Simulation summary

| Compound | Space group | Case | Functional | Calculated band gap [eV] | expt. |
|---|---|---|---|---|---|
| orthorhombic Ga2Na2GeS6 | Fdd2 | at the r2SCAN geometry | G₀W₀@HSE06 | 4.7 | band gap 3.1 eV (orthorhombic) |